Computed values

r2SCAN, from the optical spectrum predicts that tetragonal C4CaCr4 (space group I4/m) has a Drude plasma energy ħω_p of 2.18 eV. HSE06+D3 gives trigonal F6In2Zr (space group P-3m1) a magnetization M of 0.00 μ_B/atom. r2SCAN gives tetragonal BiTeTi3 (space group P4/nmm) a largest site-resolved magnetic moment of 0.89 μ_B, a net magnetization of 0.00 T, an abs(P(E_F)) of 0.00 % and an energy by which FM order is favored over the best competing order of -11 meV per magnetic atom. HSE06 gives cubic AcAlO3 (space group Pm-3m) a theoretical E_g (direct) of 5.59 eV and a theoretical band-gap energy (incl. SOC) of 5.42 eV. rev-vdW-DF2 gives trigonal BiSb2Te3 (space group P-3m1) a magnetization M of 0.00 μ_B/atom. r2SCAN gives rhombohedral GeSb3Se6 (space group R3) a lowest plasma frequency ω_p along any direction of 1.12 eV, a largest principal value of the plasma frequency tensor of 1.79 eV, an a-axis plasma frequency of 1.79 eV, a plasma frequency along the b axis of 1.79 eV, a Drude plasma frequency for E ∥ c of 1.12 eV and a square root of the Fermi-surface average of v_F² of 3.05 10⁵ m/s. r2SCANh gives rhombohedral CaHfN2 (space group R-3m) a static dielectric constant κ of 57.5. r2SCAN+rVV10 gives the (10-11) surface of AuSiP (space group R3m) (remark: may be polar) a surface energy γ of 1.29 J m⁻². r2SCAN gives monoclinic Mg3S2Se (space group Cc) a phonon thermal conductivity κ_ph in the direction where it is highest, from the Boltzmann equation with r2SCAN at 300 K of 14.70 W/m·K. r2SCAN gives orthorhombic In3PS3 (space group Cmc2_1) an average volume per atom of 27.0 Å3/atom. Boltzmann equation in r2SCAN gives tetragonal CaMg2N4U (space group I4/mmm) an off-diagonal share of the lattice thermal conductivity at 300 K from r2SCAN Boltzmann transport of 5.66 %, a κ_ph anisotropy ratio (max/min, 300 K, r2SCAN-BTE) of 1.22, a κ_lat along the lowest-conductivity axis (T = 300 K, BTE, r²SCAN) of 6.96 W/m·K, a mean relative phonon linewidth at 300 K (BTE, r2SCAN) of 4.12 % and a directionally averaged lattice contribution to the thermal conductivity at 300 K (DFT, r2SCAN) of 7.47 W/m·K. r2SCAN+rVV10 gives orthorhombic Hg2Se3Zn (space group Imm2) (temperature: 300) (remark: without scattering by electrons) a phonon thermal conductivity κ_ph in the direction where it is highest, from the Boltzmann equation with r2SCAN at 300 K of 0.91 W/m·K, an isotopically pure average lattice thermal conductivity at 300 K (r2SCAN, BTE) of 0.63 W/m·K, a κ_L along a at 300 K (BTE, r2SCAN) of 0.91 W/m·K, a lattice thermal conductivity along the b axis at 300 K (BTE, r2SCAN) of 0.44 W/m·K and a c-axis lattice thermal conductivity at 300 K from the Boltzmann transport equation with r2SCAN of 0.53 W/m·K.